Task: estimate the ωB97X-D3(BJ) result for the pre-reaction complex of the gas-phase protolysis Ir(NH2)F5 + NH3 → Ir(NH2)2F4 + HF (quartet state).
Answer: d(Ir–F) for the bond broken by the reaction 1.95 angstrom, Mayer bond index of the Ir-F bond that the reaction cleaves 0.63, d(H–N) for the bond broken by the reaction 1.03 angstrom, Mayer bond index of the H-N bond that the reaction cleaves 0.92, iridium–nitrogen distance for the bond that the reaction forms 3.16 angstrom and iridium-nitrogen bond order from Mayer analysis for the bond that the reaction forms 0.03